Simulation summary

| compound | space group | method | result |
|---|---|---|---|
| Mo₅TiTa₃ | Cm, #8 | r²SCAN | mean Ti–neighbor distance (14 nearest neighbors) 2.965 Å; mean Ta–neighbor distance (14 nearest neighbors) 2.968 Å |
| ordered Hf₁.₅Ti₀.₅Ru | Amm2, #38 | r²SCAN | mean Ti–neighbor distance (14 nearest neighbors) 3.043 Å |